According to RPBE on rescaled PBEsol geometries, cleavage through a sheet of Zn on Co sites in the (0001) plane of Co (P63/mmc) (4.78 Zn per nm² or 1 per 4 primitive cells of the plane, neutral cell, cut between atomic planes 1.98 Å apart) (remark: not checked against measurements) has a change in unrelaxed cleavage energy per Zn atom with respect to the pristine crystal of -0.63 eV, a maximum traction under rigid separation (estimated at the PBEsol peak-traction opening) of 26.0 GPa and an estimated change in peak cohesive stress (σ_max − σ_max,pure)/σ_max,pure at the PBEsol peak-traction opening of -10.1 %.